{"formula": "Mg2Pt3Zn4", "sg": "#12", "xc": "r2SCAN", "calculated band gap with spin-orbit coupling [eV]": 0.00}